{"formula": "ZnIr2V", "sg": "No. 123", "case": "(001)-plane biaxial strain: -2%", "xc": "r2SCAN", "lowest optical phonon at the zone centre (negative if imaginary) [cm⁻¹]": 85.94}
{"formula": "AuPtRhLu", "sg": "No. 47", "xc": "LDA", "remark": "doubtful: it includes the strain energy of another functional's geometry", "formation energy [eV per atom]": -0.80}